| crystal | symmetry | system | functional | calculated band gap [eV] | experiment |
|---|---|---|---|---|---|
| CuTeSeCl | P21/c | isolated sheet, number of layers: 2 | r2SCAN+D4 | 1.01 | - |
| Ga2InPtLa | P4/nmm | (100) facet, 8.8-Å-thick slab | optB86b-vdW | 0.00 | - |
| dititanium carbide | P-62m | - | revTPSS | 0.00 | - |
| SnPb4S3Se2 | Cm | (010) facet, 4.2-Å-thick slab | HSE06 | 2.16 | - |
| Rb2Cd2SSe2 | C2/m | (110) surface, 4.1 Å film | HSE06 | 2.96 | - |
| AlGaPd | I4mm | - | HSE06 | 0.00 | - |
| WTaGe2Si2 | P4/mmm | (110) facet, 9.3-Å-thick slab | HSE06 | 0.00 | - |
| Hf2InC | R3m | (11-20) surface, 6.6 Å film | vdW-DF | 0.00 | bulk Hf2InC (211 MAX phase, P63/mmc): band gap = 0 eV (a metal, no gap) |